Simulation summary

| crystal | symmetry | case | method | LDA energy relative to the mixture of competing phases [meV/atom] |
|---|---|---|---|---|
| monoclinic Mg2VO4 | No. 8 | compare: mixture | LDA against the same mixture relaxed again | 87 |
| hexagonal LaCo4B | No. 191 | compare: mixture | LDA against the same mixture | -5 |